When a Ga atom (bonded to 4 O at 1.80 to 1.88 Å) in amorphous In-Ga-Zn oxide (In:Ga:Zn = 4:2:3) (defect-free, quenched sample 3) is calculated with LAK on r2SCAN geometries (remark: such values missed their lab check; a learned potential made the glass; the sign means little, as η is near 1), the quadrupole coupling C_Q of ⁷¹Ga is 15.5 MHz. When a Ga atom (bonded to 5 O; 3.97 Å from the defect) at an O vacancy (charge 0; the missing O was bonded to 1 In and 2 Ga; nearest metals Ga at 1.7 Å, Ga at 1.7 Å, In at 2.5 Å, In at 2.9 Å and Ga at 3.2 Å) in non-crystalline In-Ga oxide of metal composition In:Ga = 1:1 is calculated with r²SCAN (remark: such values missed their lab check; a learned potential made the glass), the quadrupole coupling C_Q of ⁷¹Ga is -22.4 MHz and the field-gradient asymmetry η is 0.54. We ran r²SCAN on a Ga atom (bonded to 6 O; 3.44 Å from the defect) at an O vacancy holding two H (charge 0; as two H on metals; the missing O was bonded to 1 In and 3 Ga; nearest metals Ga at 2.1 Å, Ga at 2.1 Å, In at 2.3 Å, Ga at 2.8 Å and In at 3.5 Å) in non-crystalline In-Ga oxide of metal composition In:Ga = 1:5 (remark: such values missed their lab check; a learned potential made the glass) and found that its quadrupole coupling C_Q of ⁷¹Ga is 12.5 MHz and its field-gradient asymmetry η is 0.74. When a Ga atom (bonded to 4 O; 3.71 Å from the defect) at an O vacancy holding one H (charge +1; as H on metal; the missing O was bonded to 1 In, 2 Ga and 1 Zn; nearest metals Ga at 2.0 Å, Ga at 2.2 Å, Zn at 2.2 Å, In at 2.6 Å and Ga at 2.9 Å) in amorphous indium gallium zinc oxide with an atomic ratio of In:Ga:Zn = 2:3:1 is calculated with r²SCAN (remark: such values missed their lab check; a learned potential made the glass; includes a lasting rearrangement of the glass; the sign means little, as η is near 1), the quadrupole coupling C_Q of ⁷¹Ga is -7.4 MHz and the field-gradient asymmetry η is 0.98. We ran r²SCAN on a Ga atom (bonded to 5 O; 2.41 Å from the defect) at interstitial H (charge -1; as a hydroxyl; nearest metals Ga at 2.4 Å, Ga at 2.4 Å, Zn at 2.9 Å, Ga at 2.9 Å and Ga at 3.3 Å) in non-crystalline Ga-Zn oxide of metal composition Ga:Zn = 5:1 (remark: such values missed their lab check; a learned potential made the glass; metals trap two of the electrons, and in HSE06 such forms are almost never as stable as charge +1) and found that its quadrupole coupling C_Q of ⁷¹Ga is 17.2 MHz and its field-gradient asymmetry η is 0.83. We ran r²SCAN on a Ga atom (bonded to 5 O; 3.58 Å from the defect) at interstitial H (charge -1; as H on metal; nearest metals Ga at 1.5 Å, Ga at 1.9 Å, Ga at 2.9 Å, Ga at 3.2 Å and Ga at 3.3 Å) in amorphous-phase Ga2O3 (remark: such values missed their lab check; a learned potential made the glass; usually not the lowest form at this charge) and found that its quadrupole coupling C_Q of ⁷¹Ga is 14.0 MHz and its field-gradient asymmetry η is 0.17. We ran HSE06 on r2SCAN geometries on a Ga atom (bonded to 4 O; 2.80 Å from the defect) at interstitial H (charge -1; as a hydroxyl; nearest metals Ga at 2.4 Å, Ga at 2.5 Å, In at 2.7 Å, Ga at 2.8 Å and In at 3.0 Å) in amorphous In-Ga oxide (In:Ga = 3:1) (remark: such values missed their lab check; a learned potential made the glass; it may ionize in a larger cell; metals trap two of the electrons, and in HSE06 such forms are almost never as stable as charge +1; includes a lasting rearrangement of the glass) and found that its quadrupole coupling C_Q of ⁷¹Ga is 20.5 MHz. We ran HSE06 on r2SCAN geometries on a Ga atom (bonded to 5 O; 3.88 Å from the defect) at an O vacancy holding two H (charge +2; as one H on metal and a hydroxyl; the missing O was bonded to 1 In, 1 Ga and 2 Zn; nearest metals In at 1.8 Å, Zn at 2.0 Å, Zn at 2.2 Å, Ga at 2.4 Å and Zn at 3.6 Å) in amorphous indium gallium zinc oxide with an atomic ratio of In:Ga:Zn = 2:1:1 (remark: such values missed their lab check; a learned potential made the glass) and found that its quadrupole coupling C_Q of ⁷¹Ga is 15.3 MHz. We ran LAK on r2SCAN geometries on a Ga atom (bonded to 4 O at 1.83 to 1.93 Å) in a-InGaZnO4 (low density, 4.75 g/cc) (non-defective cell, melt-quench realization 6) (remark: such values missed their lab check; a learned potential made the glass) and found that its quadrupole coupling C_Q of ⁷¹Ga is 23.2 MHz. When a Ga atom (bonded to 4 O; 3.91 Å from the defect) at interstitial H (charge -1; as a hydroxyl; nearest metals Ga at 2.4 Å, In at 2.5 Å, Ga at 2.6 Å, In at 2.6 Å and In at 2.7 Å) in amorphous In-Ga oxide (In:Ga = 2:1) is calculated with HSE06 on r2SCAN geometries (remark: such values missed their lab check; a learned potential made the glass; metals trap two of the electrons, and in HSE06 such forms are almost never as stable as charge +1), the quadrupole coupling C_Q of ⁷¹Ga is 14.4 MHz. We ran r²SCAN on a Ga atom (bonded to 4 O; 3.87 Å from the defect) at an O vacancy (charge +2; the missing O was bonded to 1 Ga and 2 Zn; nearest metals Zn at 2.5 Å, Zn at 2.5 Å, Ga at 2.9 Å, Ga at 3.1 Å and Ga at 3.4 Å) in non-crystalline Ga-Zn oxide of metal composition Ga:Zn = 1:2 (remark: such values missed their lab check; a learned potential made the glass; includes a lasting rearrangement of the glass) and found that its quadrupole coupling C_Q of ⁷¹Ga is -21.9 MHz and its field-gradient asymmetry η is 0.82. When a Ga atom (bonded to 4 O; 2.66 Å from the defect) at an O vacancy holding one H (charge -1; as H on metal; the missing O was bonded to 1 In and 2 Ga; nearest metals Ga at 1.9 Å, In at 2.5 Å, Ga at 2.7 Å, In at 3.0 Å and In at 3.6 Å) in amorphous In-Ga-Zn oxide (In:Ga:Zn = 1:2:1) is calculated with HSE06 on r2SCAN geometries (remark: such values missed their lab check; a learned potential made the glass; metals trap two of the electrons, and in HSE06 such forms are almost never as stable as charge +1; includes a lasting rearrangement of the glass), the quadrupole coupling C_Q of ⁷¹Ga is -31.3 MHz. When a Ga atom (bonded to 6 O; 3.71 Å from the defect) at an O vacancy holding one H (charge +1; as H on metal; the missing O was bonded to 3 Ga; nearest metals Ga at 1.8 Å, Ga at 2.0 Å, Ga at 2.2 Å, Ga at 3.1 Å and Zn at 3.1 Å) in amorphous indium gallium zinc oxide with an atomic ratio of In:Ga:Zn = 1:4:1 is calculated with LAK on r2SCAN geometries (remark: such values missed their lab check; a learned potential made the glass), the quadrupole coupling C_Q of ⁷¹Ga is 4.5 MHz. We ran LAK on r2SCAN geometries on a Ga atom (bonded to 4 O; 2.22 Å from the defect) at interstitial H (charge -1; as H on metal; nearest metals Zn at 1.6 Å, Ga at 2.2 Å, Zn at 2.7 Å, Ga at 2.9 Å and In at 3.0 Å) in amorphous indium gallium zinc oxide with an atomic ratio of In:Ga:Zn = 1:3:2 (remark: such values missed their lab check; a learned potential made the glass; usually not the lowest form at this charge) and found that its quadrupole coupling C_Q of ⁷¹Ga is -15.3 MHz. We ran r²SCAN on a Ga atom (bonded to 4 O at 1.82 to 1.88 Å) in amorphous indium gallium zinc oxide with an atomic ratio of In:Ga:Zn = 2:1:3 (non-defective cell, melt-quench realization 1) (remark: such values missed their lab check; a learned potential made the glass) and found that its quadrupole coupling C_Q of ⁷¹Ga is 15.4 MHz and its field-gradient asymmetry η is 0.38. When a Ga atom (with a share of the trapped electrons; neighbours O at 1.83, 1.87 and 1.93 Å; nearest metal Zn at 2.74 Å; 1.57 Å from the defect) at an O vacancy (charge 0; the missing O was bonded to 1 In, 1 Ga and 2 Zn; nearest metals Ga at 1.6 Å, In at 1.7 Å, Zn at 2.4 Å, Zn at 2.5 Å and Zn at 3.5 Å) in amorphous indium gallium zinc oxide with an atomic ratio of In:Ga:Zn = 4:1:1 is calculated with HSE06 on r2SCAN geometries (remark: such values missed their lab check; a learned potential made the glass; the sign means little, as η is near 1), the quadrupole coupling C_Q of ⁷¹Ga is 16.4 MHz and the field-gradient asymmetry η is 0.96.